According to r2SCAN on HSE06 geometries, Hg on Al's site in alpha-Al2O3 (R-3c) (charge 0, spin 1/2, about C1 symmetry, nucleus: O with 4 Al at 1.84 to 2.00 Å, 6.01 Å from the atom with the most spin) (remark: in a test radical the isotropic part was over 25% off the all-electron value) has an isotropic ¹⁷O HFCC of -8.17 MHz and a uniaxial hyperfine constant b of the oxygen-17 nucleus (A∥ = a + 2b) of -4.35 MHz.
At the PBEsol on HSE06 geometries level, Ga replacing Mg next to an O vacancy defect (Ga<sub>Mg</sub>–Vac<sub>O</sub>) in rock-salt magnesium monoxide (charge 0, spin 1/2, about C4v symmetry, nucleus: O with 5 Mg at 2.09 to 2.10 Å and 1 Ga at 2.34 Å, 2.34 Å from the atom with the most spin) shows an isotropic ¹⁷O HFCC of -62.1 MHz, a uniaxial hyperfine constant b of the oxygen-17 nucleus (A∥ = a + 2b) of -6.61 MHz, an eQV_zz/h at the ¹⁷O nucleus of -0.97 MHz and a Voronoi spin population of the atom of 0.051 electrons.
According to PBEsol on HSE06 geometries, In replacing Hf next to Ti replacing Hf (In<sub>Hf</sub>–Ti<sub>Hf</sub>) in monoclinic hafnium dioxide (P2<sub>1</sub>/c, No. 14) (charge 0, spin 1/2, about C1 symmetry, nucleus: O with 1 Ti at 2.05 Å, 1 Hf at 2.21 Å and 1 In at 2.34 Å, with the most spin) (remark: a lower, rearranged state exists) has an isotropic ¹⁷O HFCC of -22.3 MHz, a uniaxial hyperfine constant b of the oxygen-17 nucleus (A∥ = a + 2b) of -82.1 MHz, an eQV_zz/h at the ¹⁷O nucleus of -8.28 MHz and a Voronoi spin population of the atom of 0.570 electrons.
At the PBEsol on HSE06 geometries level, Fe replacing Hf (Fe<sub>Hf</sub>) in zircon-type hafnium(IV) silicate (charge +1, spin 7/2, about C1 symmetry, nucleus: O with 1 Si at 1.63 Å, 1 Fe at 2.03 Å and 1 Hf at 2.13 Å, 2.03 Å from the atom with the most spin) (remark: not a gapped ground state in this method) shows an isotropic ¹⁷O HFCC of -7.81 MHz, a uniaxial hyperfine constant b of the oxygen-17 nucleus (A∥ = a + 2b) of -2.74 MHz, an eQV_zz/h at the ¹⁷O nucleus of 2.72 MHz and a Voronoi spin population of the atom of 0.150 electrons.
At the DD-PBE0 on HSE06 geometries level, Hg replacing Si (Hg<sub>Si</sub>) in alpha-quartz silicon(IV) oxide (charge +1, spin 3/2, about C1 symmetry, nucleus: O with 1 Si at 1.67 Å, with the most spin, mean of 2 alike) (remark: a lower, rearranged state exists; the ground state is unsure) shows an isotropic ¹⁷O HFCC of -18.2 MHz, a uniaxial hyperfine constant b of the oxygen-17 nucleus (A∥ = a + 2b) of -45.0 MHz, an eQV_zz/h at the ¹⁷O nucleus of -15.8 MHz and a Voronoi spin population of the atom of 0.931 electrons.
At the hybrid DFT (HSE06) level, Ag on Zn's site next to In on Zn's site in wurtzite ZnO (P63mc) (charge +1, spin 1/2, about C1 symmetry, nucleus: O with 3 Zn at 1.97 to 1.98 Å and 1 Ag at 2.19 Å, 2.19 Å from the atom with the most spin) shows an isotropic ¹⁷O HFCC of -45.5 MHz, a uniaxial hyperfine constant b of the oxygen-17 nucleus (A∥ = a + 2b) of -30.5 MHz, an eQV_zz/h at the ¹⁷O nucleus of -3.04 MHz, an EFG asymmetry parameter η of 0.16, a Voronoi spin population of the atom of 0.181 electrons and a s-projected spin magnetization within the atom's PAW sphere of 0.007 electrons.
At the DD-PBE0 on HSE06 geometries level, Ti replacing La (Ti<sub>La</sub>) in hexagonal lanthanum(III) oxide (charge 0, spin 1/2, about Cs symmetry, nucleus: O with 1 Ti at 1.91 Å and 3 La at 2.50 to 2.58 Å, 1.91 Å from the atom with the most spin, mean of 2 alike) shows an isotropic ¹⁷O HFCC of 3.85 MHz, a uniaxial hyperfine constant b of the oxygen-17 nucleus (A∥ = a + 2b) of -0.97 MHz, an eQV_zz/h at the ¹⁷O nucleus of -0.16 MHz and a Voronoi spin population of the atom of -0.001 electrons.
According to PBEsol on HSE06 geometries, C replacing O next to Sc replacing Hf (C<sub>O</sub>–Sc<sub>Hf</sub>) in ordered Hf<sub>0.5</sub>Zr<sub>0.5</sub>O<sub>2</sub> (Pc, No. 7) (polar orthorhombic phase, Hf and Zr in alternate (001) planes, charge 0, spin 1/2, on the O site with 2 Hf and 1 Zr at a mean 2.11 Å, about C1 symmetry, nucleus: O with 1 C at 1.39 Å, 1 Sc at 2.05 Å and 1 Zr at 2.12 Å, 1.39 Å from the atom with the most spin) (remark: this charge is never the stable one) has an isotropic ¹⁷O HFCC of -6.90 MHz, a uniaxial hyperfine constant b of the oxygen-17 nucleus (A∥ = a + 2b) of -25.7 MHz, an eQV_zz/h at the ¹⁷O nucleus of -6.25 MHz and a Voronoi spin population of the atom of 0.158 electrons.